Computed values

Calculations on tetrakis(dimethylamido)zirconium adsorbed on amorphous SiO₂ with 4.1 OH/nm² (1.45 nm² cell) with optB88-vdW//r2SCAN+rVV10 (remark: not checked against measurements; one patch of a glass that a learned potential made; the slab has a lower form) yield an E_ads of the molecule (negative = bound) of -1.56 eV.